Simulation summary

When Zr diffusion along the coincidence-site-lattice interface between Mo(110) and Ti-terminated TiN(111) (coincidence-site match of 14:13 surface cells, θ = 0.8°, TiN strain 0.2%, -2.7%) is calculated with DFT-r2SCAN (remark: this method missed its lab check; an idealized interface), the relative energy of substitutional Zr, referenced to the most stable Zr state there is 0.00 eV and the relative stability of the Zr_Mo–V_Mo pair (energy above the most stable Zr state there) is 2.40 eV.